Compound  Symmetry  Case  Theory  Remark  Smallest-magnitude principal value of the ¹⁴N hyperfine tensor [MHz]  Nitrogen-14 hyperfine interaction tensor eigenvalue with the middle absolute value [MHz]  ¹⁴N HFC tensor principal value of greatest magnitude [MHz]  Core-polarization correction to the ¹⁴N Fermi-contact hyperfine coupling [MHz]
beta-Si3N4  P63/m  P on Si's site next to interstitial H, charge -1, spin 1/2, about C1 symmetry, nucleus: N with 2 Si at 1.65 to 1.66 Å, 2.51 Å from the atom with the most spin  HSE06  this charge is never the stable one  25.2  25.3  38.3  -3.77